Relaxed structures from a DFT study of the reaction O-AlEt2* + H2O → O-AlEt(OH)* + C2H6 (co-reactant's ligand exchange; following O-H* + AlEt3 → O-AlEt2* + C2H6; the grafted Al is bonded to one O and one OH of the surface) on hydroxylated monoclinic HfO2(-111), with 2.3 terminal OH and 2.3 bridging OH per nm²

They can include metastable forms, forms that only their symmetry keeps from distorting, and reference structures, such as a clean host or a free molecule. Many lattices were held, and may come from another functional. Learned potentials proposed many of the starting structures, and made any amorphous part.

A slab (1 Al, 4 C, 23 H, 36 Hf and 79 O atoms), relaxed in r2SCAN+rVV10 with the first 45 atoms held:
143
Lattice="11.8704 0 0 -4.9449 11.0328 0 0 0 27.5" pbc="T T F"
H 5.751 0.775 6.004
H 0.148 4.439 6
H 6.411 8.122 6.001
O 6.536 0.742 6.556
O 0.933 4.409 6.553
O 7.196 8.091 6.554
H 7.313 2.317 6.789
H 1.708 5.995 6.787
H -3.897 9.674 6.787
O 7.827 3.063 7.194
O 2.221 6.74 7.193
O -3.384 10.418 7.194
O 10.59 0.437 7.717
O 4.985 4.115 7.717
O -0.62 7.793 7.717
O 4.18 0.523 7.891
O -1.425 4.201 7.891
O 4.84 7.878 7.891
O 1.743 1.992 8.309
Hf 9.5 2.307 8.263
O 8.008 5.67 8.308
Hf 3.895 5.984 8.263
O 2.403 9.348 8.307
Hf -1.71 9.662 8.263
Hf 6.26 0.164 8.485
O 8.253 0.694 8.528
Hf 3.756 2.563 8.468
Hf 0.655 3.841 8.484
O 2.648 4.372 8.528
Hf -1.849 6.241 8.467
Hf 6.92 7.519 8.484
O -2.957 8.05 8.527
Hf 4.416 9.918 8.467
Hf 0.508 0.409 8.787
Hf 6.774 4.087 8.787
Hf 1.168 7.764 8.787
O 5.817 2.115 9.188
O 0.213 5.793 9.187
O 6.478 9.47 9.187
O -0.555 2.245 9.378
O 5.71 5.923 9.378
O 0.105 9.6 9.378
O 8.502 3.201 9.728
O 2.897 6.879 9.728
O -2.708 10.556 9.728
O 3.711 2.776 10.437
O -1.904 6.453 10.432
O 4.358 10.126 10.437
O 6.623 0.164 10.797
O 1.008 3.83 10.779
O 7.27 7.507 10.786
O 0.204 0.298 10.94
O 6.476 3.971 10.944
O 0.864 7.657 10.939
Hf 5.493 1.979 11.297
Hf -0.112 5.659 11.289
Hf 6.139 9.343 11.309
Hf -0.272 2.281 11.533
Hf 5.996 5.961 11.541
O 4.222 0.417 11.582
O -1.39 4.095 11.584
O 4.881 7.763 11.61
Hf 0.395 9.645 11.551
O 9.619 1.684 11.69
Hf 8.513 3.499 11.745
O 4.022 5.36 11.676
O -1.582 9.037 11.681
Hf -2.692 10.851 11.748
Hf 2.9 7.175 11.755
Hf 8.381 0.097 12.011
Hf 2.759 3.802 11.98
Hf -2.851 7.472 11.977
O 1.77 1.803 12.331
O 8.034 5.479 12.347
O 2.418 9.156 12.353
O 1.624 5.626 12.495
O -3.969 9.303 12.503
O 7.234 1.947 12.552
O -1.07 6.671 12.845
O 4.554 2.988 12.863
O 5.194 10.326 12.865
O -0.277 2.592 13.552
O 5.991 6.217 13.575
O 0.372 9.944 13.579
O 8.802 3.548 13.902
O 3.189 7.182 13.904
O -2.371 10.878 13.902
O 2.426 3.68 14.066
O -3.191 7.343 14.087
O 3.102 11.021 14.12
Hf 1.47 1.695 14.454
Hf 7.733 5.373 14.496
Hf 2.101 9.04 14.515
Hf 7.595 1.952 14.747
Hf -3.613 9.315 14.737
O 0.241 0.121 14.818
Hf 4.483 3.226 14.832
O -0.015 5.078 14.762
Hf 1.982 5.604 14.798
Hf -1.12 6.894 14.809
O 6.26 8.75 14.777
O 5.618 1.418 14.873
Hf 5.133 10.554 14.901
Hf -1.264 3.49 15.022
O 6.524 3.78 15.013
Hf 4.986 7.155 15.027
O 0.887 7.434 14.973
Hf -0.59 10.825 15.106
O 9.632 1.627 15.424
O 4.06 5.254 15.412
O -1.591 8.918 15.417
O 3.235 1.683 15.502
O -2.352 5.347 15.572
O 3.896 8.963 15.558
O 1.096 9.995 16.039
O 0.394 2.675 16.095
O 6.68 6.395 16.105
H 0.922 3.419 16.496
H 7.175 7.12 16.533
O 1.703 4.984 16.721
O 7.442 1.324 16.821
O -3.975 9.04 16.775
H 6.602 9.972 17.132
O 5.808 10.599 17.079
H 11.14 0.451 17.168
H 8.346 1.313 17.163
H 5.11 2.743 17.288
H 2.497 4.957 17.265
H -3.195 9.041 17.339
H 3.719 0.414 17.453
Al 1.476 10.972 17.476
C 4.638 0.709 17.995
H 1.968 8.003 17.952
C 4.64 2.234 18.148
H 3.642 2.663 18.292
H 3.554 9.922 18.516
C 2.494 9.952 18.808
C 1.966 8.512 18.924
H 4.459 0.256 18.983
H 5.26 2.536 18.999
H 0.929 8.486 19.28
H 2.552 7.896 19.616
H 2.476 10.428 19.798

A slab (1 Al, 4 C, 23 H, 36 Hf and 79 O atoms), relaxed in r2SCAN+rVV10 with the first 45 atoms held:
143
Lattice="11.8704 0 0 -4.9449 11.0328 0 0 0 27.5" pbc="T T F"
H 5.751 0.775 6.004
H 0.148 4.439 6
H 6.411 8.122 6.001
O 6.536 0.742 6.556
O 0.933 4.409 6.553
O 7.196 8.091 6.554
H 7.313 2.317 6.789
H 1.708 5.995 6.787
H -3.897 9.674 6.787
O 7.827 3.063 7.194
O 2.221 6.74 7.193
O -3.384 10.418 7.194
O 10.59 0.437 7.717
O 4.985 4.115 7.717
O -0.62 7.793 7.717
O 4.18 0.523 7.891
O -1.425 4.201 7.891
O 4.84 7.878 7.891
O 1.743 1.992 8.309
Hf 9.5 2.307 8.263
O 8.008 5.67 8.308
Hf 3.895 5.984 8.263
O 2.403 9.348 8.307
Hf -1.71 9.662 8.263
Hf 6.26 0.164 8.485
O 8.253 0.694 8.528
Hf 3.756 2.563 8.468
Hf 0.655 3.841 8.484
O 2.648 4.372 8.528
Hf -1.849 6.241 8.467
Hf 6.92 7.519 8.484
O -2.957 8.05 8.527
Hf 4.416 9.918 8.467
Hf 0.508 0.409 8.787
Hf 6.774 4.087 8.787
Hf 1.168 7.764 8.787
O 5.817 2.115 9.188
O 0.213 5.793 9.187
O 6.478 9.47 9.187
O -0.555 2.245 9.378
O 5.71 5.923 9.378
O 0.105 9.6 9.378
O 8.502 3.201 9.728
O 2.897 6.879 9.728
O -2.708 10.556 9.728
O 3.706 2.779 10.436
O -1.907 6.454 10.435
O 4.366 10.122 10.434
O 6.615 0.167 10.781
O 1.005 3.827 10.791
O 7.28 7.506 10.789
O 0.207 0.296 10.94
O 6.472 3.973 10.942
O 0.864 7.657 10.941
Hf 5.485 1.981 11.292
Hf -0.127 5.67 11.31
Hf 6.164 9.33 11.293
Hf -0.272 2.281 11.537
Hf 5.999 5.962 11.543
Hf 0.391 9.644 11.549
O 4.215 0.418 11.575
O -1.388 4.087 11.596
O 4.887 7.77 11.601
O 9.614 1.685 11.674
Hf 8.51 3.503 11.745
O 4.022 5.358 11.678
Hf 2.907 7.18 11.747
O -1.576 9.038 11.702
Hf -2.696 10.846 11.756
Hf 8.364 0.111 11.974
Hf 2.756 3.795 11.981
Hf -2.831 7.461 12.01
O 1.767 1.796 12.347
O 2.425 9.165 12.33
O 8.027 5.478 12.354
O 7.222 1.948 12.535
O 1.638 5.629 12.495
O -3.969 9.299 12.516
O 5.212 10.359 12.84
O 4.545 2.981 12.867
O -1.083 6.639 12.865
O -0.288 2.539 13.568
O 5.975 6.213 13.576
O 0.401 10.009 13.565
O 8.797 3.52 13.89
O 3.23 7.208 13.893
O -2.405 10.889 13.924
O 2.41 3.676 14.079
O -3.18 7.334 14.116
O 3.105 11.031 14.076
Hf 1.463 1.682 14.482
Hf 7.725 5.367 14.505
Hf 2.116 9.062 14.485
Hf 7.595 1.948 14.733
Hf 1.986 5.637 14.732
O 6.251 8.755 14.735
Hf 4.48 3.229 14.832
O -0.006 5.068 14.779
O 0.895 7.46 14.774
Hf -3.618 9.294 14.799
Hf 5.154 10.562 14.803
O 5.62 1.422 14.893
Hf -1.137 6.889 14.903
O 0.234 0.102 15
Hf -1.27 3.484 15.027
O 6.515 3.776 15.007
Hf 5.002 7.158 15.037
Hf -0.595 10.831 15.094
O 9.638 1.592 15.416
O 4.02 5.253 15.416
O -1.558 8.954 15.404
O 3.236 1.692 15.516
O 9.497 5.282 15.559
O 3.92 9.017 15.558
O 0.407 2.709 16.103
O 6.675 6.396 16.093
O 1.094 9.956 16.051
H 0.911 3.427 16.532
H 7.193 7.151 16.491
O 7.956 8.681 16.722
O 7.447 1.333 16.801
O 1.635 5.359 16.772
H 8.355 1.329 17.136
H 0.348 6.296 17.128
O -0.456 6.908 17.073
H -0.097 7.803 17.171
H 2.416 5.356 17.335
H -3.133 8.615 17.279
H 3.756 0.383 17.446
H 5.078 2.715 17.365
Al 1.508 10.97 17.458
H 4.6 10.354 17.789
C 4.665 0.654 18.02
C 4.656 2.174 18.228
H 3.661 2.585 18.425
H 2.616 8.993 18.613
C 2.666 10.079 18.787
C 4.139 10.512 18.774
H 4.461 0.164 18.985
H 9.202 0.542 19.019
H 5.305 2.454 19.064
H 4.763 9.961 19.487
H 2.265 10.219 19.801

A slab (1 Al, 4 C, 23 H, 36 Hf and 79 O atoms), relaxed in r2SCAN+rVV10 with the first 45 atoms held:
143
Lattice="11.8704 0 0 -4.9449 11.0328 0 0 0 27.5" pbc="T T F"
H 5.751 0.775 6.004
H 0.148 4.439 6
H 6.411 8.122 6.001
O 6.536 0.742 6.556
O 0.933 4.409 6.553
O 7.196 8.091 6.554
H 7.313 2.317 6.789
H 1.708 5.995 6.787
H -3.897 9.674 6.787
O 7.827 3.063 7.194
O 2.221 6.74 7.193
O -3.384 10.418 7.194
O 10.59 0.437 7.717
O 4.985 4.115 7.717
O -0.62 7.793 7.717
O 4.18 0.523 7.891
O -1.425 4.201 7.891
O 4.84 7.878 7.891
O 1.743 1.992 8.309
Hf 9.5 2.307 8.263
O 8.008 5.67 8.308
Hf 3.895 5.984 8.263
O 2.403 9.348 8.307
Hf -1.71 9.662 8.263
Hf 6.26 0.164 8.485
O 8.253 0.694 8.528
Hf 3.756 2.563 8.468
Hf 0.655 3.841 8.484
O 2.648 4.372 8.528
Hf -1.849 6.241 8.467
Hf 6.92 7.519 8.484
O -2.957 8.05 8.527
Hf 4.416 9.918 8.467
Hf 0.508 0.409 8.787
Hf 6.774 4.087 8.787
Hf 1.168 7.764 8.787
O 5.817 2.116 9.188
O 0.213 5.793 9.187
O 6.478 9.47 9.187
O -0.556 2.245 9.378
O 5.71 5.923 9.378
O 0.104 9.6 9.378
O 8.502 3.201 9.728
O 2.897 6.879 9.728
O -2.708 10.556 9.728
O 3.71 2.774 10.437
O -1.905 6.453 10.432
O 4.358 10.125 10.437
O 6.622 0.163 10.797
O 1.007 3.829 10.78
O 7.269 7.507 10.787
O 0.204 0.298 10.94
O 6.476 3.971 10.944
O 0.863 7.657 10.939
Hf 5.493 1.979 11.297
Hf -0.113 5.659 11.29
Hf 6.139 9.342 11.31
Hf -0.273 2.28 11.533
Hf 5.995 5.96 11.542
O 4.222 0.417 11.584
O -1.39 4.094 11.586
O 4.881 7.763 11.613
Hf 0.394 9.644 11.552
O 9.618 1.684 11.689
Hf 8.513 3.498 11.745
O 4.021 5.359 11.677
O -1.583 9.036 11.682
Hf -2.692 10.85 11.748
Hf 2.9 7.175 11.755
Hf 8.38 0.096 12.011
Hf 2.759 3.801 11.979
Hf -2.851 7.471 11.978
O 1.769 1.802 12.332
O 8.033 5.479 12.348
O 2.418 9.156 12.354
O 1.624 5.626 12.495
O -3.969 9.302 12.503
O 7.233 1.946 12.552
O -1.071 6.671 12.846
O 4.554 2.988 12.863
O 5.193 10.326 12.866
O -0.279 2.59 13.553
O 5.989 6.215 13.576
O 0.372 9.942 13.58
O 8.8 3.547 13.903
O 3.188 7.181 13.905
O -2.371 10.877 13.903
O 2.424 3.679 14.066
O -3.192 7.343 14.087
O 3.101 11.02 14.12
Hf 1.469 1.694 14.455
Hf 7.732 5.372 14.497
Hf 2.101 9.039 14.515
Hf 7.593 1.951 14.748
Hf -3.614 9.315 14.738
O 0.24 0.12 14.82
Hf 4.482 3.225 14.831
O -0.017 5.077 14.76
Hf 1.98 5.604 14.798
Hf -1.121 6.893 14.81
O 6.259 8.749 14.776
O 5.616 1.417 14.873
Hf 5.132 10.554 14.902
Hf -1.265 3.488 15.023
O 6.522 3.78 15.014
Hf 4.984 7.154 15.028
O 0.886 7.433 14.975
Hf -0.591 10.823 15.108
O 9.628 1.626 15.427
O 4.058 5.254 15.414
O -1.592 8.917 15.422
O 3.234 1.683 15.502
O -2.353 5.347 15.572
O 3.896 8.962 15.558
O 1.098 9.993 16.038
O 0.392 2.675 16.094
O 6.678 6.394 16.106
H 0.92 3.421 16.495
H 7.173 7.121 16.532
O 1.702 4.975 16.72
O 7.431 1.329 16.824
O -3.976 9.04 16.776
H 6.602 9.97 17.132
O 5.807 10.595 17.08
H 11.136 0.448 17.171
H 8.333 1.32 17.17
H 5.069 2.732 17.331
H 2.494 4.948 17.265
H -3.195 9.044 17.339
H 3.702 0.385 17.436
Al 1.469 10.972 17.475
C 4.614 0.678 17.991
H 2.081 8.004 17.969
C 4.594 2.201 18.174
H 3.589 2.614 18.309
H 3.56 9.977 18.559
C 2.493 9.979 18.822
C 2 8.527 18.929
H 4.434 0.201 18.967
H 5.194 2.495 19.042
H 0.943 8.473 19.218
H 2.56 7.94 19.667
H 2.436 10.459 19.809

A slab (1 Al, 4 C, 21 H, 36 Hf and 78 O atoms), relaxed in r2SCAN+rVV10 with the first 45 atoms held:
140
Lattice="11.8704 0 0 -4.9449 11.0328 0 0 0 27.5" pbc="T T F"
H 5.751 0.775 6.004
H 0.148 4.439 6
H 6.411 8.122 6.001
O 6.536 0.742 6.556
O 0.933 4.409 6.553
O 7.196 8.091 6.554
H 7.313 2.317 6.789
H 1.708 5.995 6.787
H -3.897 9.674 6.787
O 7.827 3.063 7.194
O 2.221 6.74 7.193
O -3.384 10.418 7.194
O 10.59 0.437 7.717
O 4.985 4.115 7.717
O -0.62 7.793 7.717
O 4.18 0.523 7.891
O -1.425 4.201 7.891
O 4.84 7.878 7.891
O 1.743 1.992 8.309
Hf 9.5 2.307 8.263
O 8.008 5.67 8.308
Hf 3.895 5.984 8.263
O 2.403 9.348 8.307
Hf -1.71 9.662 8.263
Hf 6.26 0.164 8.485
O 8.253 0.694 8.528
Hf 3.756 2.563 8.468
Hf 0.655 3.841 8.484
O 2.648 4.372 8.528
Hf -1.849 6.241 8.467
Hf 6.92 7.519 8.484
O -2.957 8.05 8.527
Hf 4.416 9.918 8.467
Hf 0.508 0.409 8.787
Hf 6.774 4.087 8.787
Hf 1.168 7.764 8.787
O 5.817 2.115 9.188
O 0.213 5.793 9.187
O 6.478 9.47 9.187
O -0.555 2.245 9.378
O 5.71 5.923 9.378
O 0.105 9.6 9.378
O 8.502 3.201 9.728
O 2.897 6.879 9.728
O -2.708 10.556 9.728
O 3.704 2.771 10.437
O -1.906 6.447 10.433
O 4.36 10.119 10.435
O 6.614 0.162 10.787
O 1.007 3.825 10.785
O 7.271 7.505 10.78
O 0.204 0.297 10.937
O 6.474 3.973 10.94
O 0.864 7.656 10.938
Hf 5.485 1.981 11.295
Hf -0.112 5.659 11.292
Hf 6.155 9.332 11.292
Hf -0.271 2.277 11.539
Hf 5.995 5.957 11.543
O 4.221 0.415 11.599
O -1.383 4.091 11.605
O 4.885 7.768 11.616
Hf 0.391 9.64 11.553
O 9.614 1.685 11.674
Hf 8.514 3.503 11.746
O 4.021 5.359 11.678
O -1.582 9.038 11.682
Hf 2.904 7.176 11.755
Hf -2.695 10.847 11.758
Hf 8.362 0.109 11.981
Hf 2.756 3.796 11.987
Hf -2.851 7.473 11.983
O 1.765 1.793 12.349
O 8.032 5.479 12.348
O 2.421 9.158 12.345
O 7.23 1.952 12.533
O 1.631 5.629 12.495
O -3.973 9.302 12.5
O -1.063 6.681 12.838
O 5.211 10.363 12.839
O 4.553 2.992 12.859
O -0.294 2.531 13.567
O 5.985 6.21 13.573
O 0.379 9.939 13.581
O 8.804 3.536 13.904
O 3.195 7.199 13.914
O -2.404 10.867 13.928
O 2.418 3.668 14.071
O -3.181 7.336 14.08
O 3.098 11.021 14.08
Hf 1.46 1.678 14.491
Hf 7.731 5.372 14.507
Hf 2.109 9.047 14.515
Hf 7.595 1.948 14.732
O -0.016 5.067 14.727
O 6.252 8.749 14.723
Hf 4.482 3.221 14.828
Hf 1.982 5.606 14.789
Hf -1.117 6.888 14.804
Hf -3.619 9.285 14.797
Hf 5.154 10.558 14.804
O 5.617 1.412 14.853
O 0.233 0.094 14.998
Hf -1.258 3.476 15.032
O 6.52 3.775 15
Hf 4.998 7.151 15.03
O 0.892 7.433 14.969
Hf -0.59 10.817 15.105
O 9.636 1.586 15.408
O 4.054 5.25 15.401
O -1.555 8.913 15.411
O 3.241 1.678 15.507
O -2.345 5.337 15.569
O 3.925 9.011 15.557
O 1.119 10.008 16.045
O 0.413 2.715 16.084
O 6.681 6.401 16.089
H 0.933 3.467 16.484
H 7.193 7.157 16.491
O 1.694 5.005 16.717
O 7.947 8.7 16.724
O 7.438 1.375 16.799
H 8.343 1.367 17.14
H 5.092 2.749 17.319
H 2.486 4.962 17.262
H -3.143 8.666 17.285
H 3.756 0.396 17.451
Al 1.508 11.004 17.469
H 4.605 10.336 17.754
C 4.663 0.701 18.011
C 4.633 2.226 18.175
H 3.626 2.632 18.318
H 2.608 9.063 18.68
C 4.17 10.552 18.74
C 2.688 10.153 18.803
H 9.266 0.589 18.935
H 4.469 0.236 18.99
H 5.243 2.536 19.029
H 4.794 10.018 19.465
H 2.314 10.348 19.818

A slab (1 Al, 4 C, 21 H, 36 Hf and 78 O atoms), relaxed in r2SCAN+rVV10 with the first 45 atoms held:
140
Lattice="11.8704 0 0 -4.9449 11.0328 0 0 0 27.5" pbc="T T F"
H 5.751 0.775 6.004
H 0.148 4.439 6
H 6.411 8.122 6.001
O 6.536 0.742 6.556
O 0.933 4.409 6.553
O 7.196 8.091 6.554
H 7.313 2.317 6.789
H 1.708 5.995 6.787
H -3.897 9.674 6.787
O 7.827 3.063 7.194
O 2.221 6.74 7.193
O -3.384 10.418 7.194
O 10.59 0.437 7.717
O 4.985 4.115 7.717
O -0.62 7.793 7.717
O 4.18 0.523 7.891
O -1.425 4.201 7.891
O 4.84 7.878 7.891
O 1.743 1.992 8.309
Hf 9.5 2.307 8.263
O 8.008 5.67 8.308
Hf 3.895 5.984 8.263
O 2.403 9.348 8.307
Hf -1.71 9.662 8.263
Hf 6.26 0.164 8.485
O 8.253 0.694 8.528
Hf 3.756 2.563 8.468
Hf 0.655 3.841 8.484
O 2.648 4.372 8.528
Hf -1.849 6.241 8.467
Hf 6.92 7.519 8.484
O -2.957 8.05 8.527
Hf 4.416 9.918 8.467
Hf 0.508 0.409 8.787
Hf 6.774 4.087 8.787
Hf 1.168 7.764 8.787
O 5.817 2.116 9.188
O 0.213 5.793 9.187
O 6.478 9.47 9.187
O -0.556 2.245 9.378
O 5.71 5.923 9.378
O 0.104 9.6 9.378
O 8.502 3.201 9.728
O 2.897 6.879 9.728
O -2.708 10.556 9.728
O 3.701 2.766 10.435
O -1.908 6.445 10.432
O 4.362 10.119 10.434
O 6.613 0.162 10.785
O 1.004 3.823 10.783
O 7.272 7.505 10.781
O 0.205 0.297 10.936
O 6.474 3.972 10.939
O 0.863 7.656 10.937
Hf 5.487 1.979 11.291
Hf -0.114 5.659 11.291
Hf 6.156 9.333 11.292
Hf -0.273 2.275 11.541
Hf 5.996 5.957 11.542
O 4.221 0.415 11.602
O -1.382 4.089 11.61
O 4.887 7.768 11.615
Hf 0.39 9.639 11.556
O 9.613 1.684 11.669
Hf 8.513 3.5 11.747
O 4.021 5.358 11.672
O -1.584 9.038 11.682
Hf 2.905 7.176 11.751
Hf -2.695 10.848 11.758
Hf 8.361 0.109 11.98
Hf 2.753 3.798 11.978
Hf -2.851 7.474 11.983
O 8.034 5.476 12.348
O 2.426 9.158 12.337
O 1.762 1.793 12.351
O 7.228 1.95 12.534
O 1.631 5.63 12.489
O -3.971 9.306 12.502
O 4.551 2.996 12.846
O -1.064 6.681 12.835
O 5.212 10.365 12.837
O -0.305 2.513 13.574
O 5.985 6.206 13.572
O 0.378 9.928 13.582
O 8.8 3.525 13.906
O 3.2 7.195 13.91
O -2.399 10.877 13.943
O 2.415 3.67 14.058
O -3.182 7.334 14.08
O 3.1 11.022 14.077
Hf 1.462 1.682 14.497
Hf 7.732 5.368 14.504
Hf 2.115 9.04 14.503
Hf 7.587 1.938 14.745
O -0.02 5.058 14.718
O 6.257 8.748 14.717
O 5.605 1.405 14.837
Hf 4.483 3.227 14.806
Hf 1.98 5.603 14.784
Hf -1.116 6.883 14.802
Hf -3.615 9.285 14.801
Hf 5.155 10.558 14.803
O 0.233 0.095 15.003
Hf -1.264 3.47 15.036
O 6.517 3.772 15
Hf 5.001 7.152 15.029
O 0.894 7.425 14.959
Hf -0.59 10.811 15.12
O 9.607 1.583 15.442
O 4.052 5.248 15.398
O -1.551 8.904 15.407
O 3.243 1.71 15.523
O -2.346 5.331 15.567
O 3.935 9.011 15.555
O 1.145 9.993 16.022
O 0.407 2.714 16.087
O 6.685 6.399 16.087
H 0.927 3.466 16.488
H 7.199 7.149 16.495
O 1.684 5.002 16.709
O 7.955 8.71 16.729
O 7.322 1.389 16.828
H 3.6 0.413 17.3
H 8.185 1.433 17.258
H 2.465 4.961 17.269
H -3.139 8.689 17.297
Al 1.417 10.974 17.471
C 4.436 0.236 18.002
H -0.8 9.12 18.32
H 3.541 9.98 18.445
H 4.376 1.161 18.594
C -0.899 10.06 18.876
C 2.569 10.251 18.888
H -1.93 10.121 19.242
H 2.162 9.301 19.256
H 8.193 1.12 19.757
H -0.248 9.972 19.751
C 7.739 0.172 20.072
H 6.797 0.433 20.567
H 3.452 10.785 20.841

A slab (1 Al, 4 C, 21 H, 36 Hf and 78 O atoms), relaxed in r2SCAN+rVV10 with the first 45 atoms held:
140
Lattice="11.8704 0 0 -4.9449 11.0328 0 0 0 27.5" pbc="T T F"
H 5.751 0.775 6.004
H 0.148 4.439 6
H 6.411 8.122 6.001
O 6.536 0.742 6.556
O 0.933 4.409 6.553
O 7.196 8.091 6.554
H 7.313 2.317 6.789
H 1.708 5.995 6.787
H -3.897 9.674 6.787
O 7.827 3.063 7.194
O 2.221 6.74 7.193
O -3.384 10.418 7.194
O 10.59 0.437 7.717
O 4.985 4.115 7.717
O -0.62 7.793 7.717
O 4.18 0.523 7.891
O -1.425 4.201 7.891
O 4.84 7.878 7.891
O 1.743 1.992 8.309
Hf 9.5 2.307 8.263
O 8.008 5.67 8.308
Hf 3.895 5.984 8.263
O 2.403 9.348 8.307
Hf -1.71 9.662 8.263
Hf 6.26 0.164 8.485
O 8.253 0.694 8.528
Hf 3.756 2.563 8.468
Hf 0.655 3.841 8.484
O 2.648 4.372 8.528
Hf -1.849 6.241 8.467
Hf 6.92 7.519 8.484
O -2.957 8.05 8.527
Hf 4.416 9.918 8.467
Hf 0.508 0.409 8.787
Hf 6.774 4.087 8.787
Hf 1.168 7.764 8.787
O 5.817 2.116 9.188
O 0.213 5.793 9.187
O 6.478 9.47 9.187
O -0.556 2.245 9.378
O 5.71 5.923 9.378
O 0.104 9.6 9.378
O 8.502 3.201 9.728
O 2.897 6.879 9.728
O -2.708 10.556 9.728
O 3.703 2.772 10.438
O -1.906 6.445 10.433
O 4.36 10.118 10.434
O 6.613 0.163 10.787
O 1.007 3.825 10.786
O 7.271 7.504 10.78
O 0.204 0.297 10.937
O 6.474 3.973 10.941
O 0.864 7.655 10.938
Hf 5.484 1.982 11.295
Hf -0.112 5.659 11.292
Hf 6.155 9.331 11.291
Hf -0.272 2.277 11.539
Hf 5.995 5.957 11.544
O 4.22 0.415 11.598
O -1.383 4.091 11.607
O 4.885 7.768 11.617
Hf 0.39 9.64 11.552
O 9.613 1.685 11.672
Hf 8.513 3.502 11.746
O 4.02 5.359 11.679
O -1.583 9.037 11.682
Hf 2.903 7.176 11.755
Hf -2.696 10.847 11.757
Hf 8.36 0.109 11.98
Hf 2.756 3.796 11.989
Hf -2.851 7.473 11.983
O 1.764 1.794 12.35
O 8.032 5.477 12.35
O 2.422 9.158 12.344
O 7.229 1.952 12.534
O 1.631 5.629 12.497
O -3.974 9.301 12.5
O -1.062 6.681 12.839
O 5.21 10.364 12.836
O 4.551 2.991 12.861
O -0.298 2.526 13.569
O 5.985 6.209 13.575
O 0.378 9.938 13.578
O 8.803 3.532 13.906
O 3.196 7.2 13.916
O -2.407 10.868 13.926
O 2.416 3.667 14.073
O -3.181 7.335 14.08
O 3.098 11.023 14.079
Hf 1.459 1.677 14.492
Hf 7.73 5.371 14.508
Hf 2.109 9.048 14.514
Hf 7.593 1.945 14.738
O -0.017 5.066 14.726
O 6.251 8.748 14.718
Hf 4.481 3.221 14.831
Hf 1.982 5.606 14.791
Hf -1.116 6.887 14.805
Hf -3.619 9.285 14.794
Hf 5.154 10.557 14.8
O 5.617 1.412 14.857
O 0.233 0.092 15.002
Hf -1.258 3.476 15.033
O 6.52 3.774 15.005
Hf 4.998 7.151 15.032
O 0.892 7.433 14.969
Hf -0.593 10.816 15.103
O 9.632 1.583 15.421
O 4.053 5.25 15.403
O -1.557 8.914 15.41
O 3.24 1.676 15.507
O -2.345 5.336 15.57
O 3.928 9.018 15.561
O 1.113 10.008 16.036
O 0.412 2.716 16.085
O 6.682 6.402 16.089
H 0.932 3.468 16.484
H 7.194 7.16 16.489
O 1.689 5.008 16.718
O 7.947 8.694 16.721
O 7.433 1.368 16.813
H 8.338 1.371 17.152
H 5.081 2.741 17.323
H 2.473 4.98 17.276
H -3.139 8.654 17.277
H 3.744 0.379 17.465
Al 1.497 10.994 17.467
H 2.237 8.036 17.903
C 4.654 0.691 18.013
C 4.618 2.216 18.177
H 3.609 2.617 18.314
H 3.662 10.06 18.467
C 2.603 10.017 18.764
C 2.18 8.543 18.873
H 4.478 0.226 18.995
H 5.221 2.528 19.035
H 1.141 8.444 19.209
H 2.797 7.972 19.577
H 2.566 10.483 19.758
